With DFT-r2SCAN, we obtain for CaNi3Ge2 in P63/mmc a bulk modulus of 105 GPa.
With r2SCAN+U, we obtain for Cu₂CoO₄ in #227 a bulk modulus of 185 GPa.
With DFT-r2SCAN, we obtain for Sc₂IrPd₃Si₄ in #115 a bulk modulus of 164 GPa.
With DFT-r2SCAN, we obtain for Ca₄MgAu₅ in #123 a bulk modulus of 61 GPa.
Calculations on ordered RhIn₀.₂Ga₀.₈ in #123 with DFT-r2SCAN yield a bulk modulus of 198 GPa.
With DFT-r2SCAN, we obtain for Pd₈Pt₂Sn in #12 a bulk modulus of 195 GPa.
With DFT-r2SCAN, we obtain for Y3MgPt12 in P4/mmm a bulk modulus of 190 GPa.
With DFT-r2SCAN, we obtain for Y₄ZrZn₅ in #123 a bulk modulus of 72 GPa.
With DFT-r2SCAN, we obtain for Ti2CoSi2 in P4/mbm a bulk modulus of 177 GPa.
With DFT-r2SCAN, we obtain for W₃Al₂Si₄ in #5 a bulk modulus of 215 GPa.
Calculations on BaPdZn₂Ga in #44 with DFT-r2SCAN yield a bulk modulus of 52 GPa.
Calculations on Mg₂MnF₆ in #162 with r2SCAN+U yield a bulk modulus of 95 GPa.
Calculations on Sc(O₂)(PO₄) in #14 with DFT-r2SCAN yield a bulk modulus of 60 GPa.
Calculations on Nb2V3Si4 in P21/c with DFT-r2SCAN yield a bulk modulus of 199 GPa.
With DFT-r2SCAN, we obtain for Zr₂NiIr₂CuAl₂ in #115 a bulk modulus of 185 GPa.
Calculations on Hf2TaN4 in Fd-3m with DFT-r2SCAN yield a bulk modulus of 249 GPa.
With DFT-r2SCAN, we obtain for DyRhIn₅ in #123 a bulk modulus of 80 GPa.
Calculations on Y₁₂Co₆Ni in #204 with DFT-r2SCAN yield a bulk modulus of 51 GPa.
Calculations on Ba₂PtAg in #38 with DFT-r2SCAN yield a bulk modulus of 34 GPa.
With r2SCAN+U+rVV10, we obtain for FrCoCl3 in P63/mmc a bulk modulus of 22 GPa.
Calculations on MnRh2Cu in P4/mmm with DFT-r2SCAN yield a bulk modulus of 189 GPa.
With DFT-r2SCAN, we obtain for NdOs₂ in #194 a bulk modulus of 205 GPa.
With DFT-r2SCAN, we obtain for V₃CrGa₂C₂ in #156 a bulk modulus of 169 GPa.
With r2SCAN+rVV10, we obtain for AlPS₄ in #23 a bulk modulus of 17 GPa.
With DFT-r2SCAN, we obtain for Ag₅Ga in #12 a bulk modulus of 100 GPa.
With DFT-r2SCAN, we obtain for Rh₄CuZnGa₂ in #123 a bulk modulus of 212 GPa.
With DFT-r2SCAN, we obtain for CoPt₅P in #123 a bulk modulus of 236 GPa.
With DFT-r2SCAN, we obtain for Ba₂TmRuO₆ in #225 a bulk modulus of 155 GPa.
With DFT-r2SCAN, we obtain for Sr₂Zn₄InGe₃ in #115 a bulk modulus of 62 GPa.
With DFT-r2SCAN, we obtain for Rb₃(CO₃)F in #167 a bulk modulus of 29 GPa.
Calculations on Ho₃CuSnS₇ in #173 with DFT-r2SCAN yield a bulk modulus of 67 GPa.
With DFT-r2SCAN, we obtain for LaTa₂O₅N in #4 a bulk modulus of 178 GPa.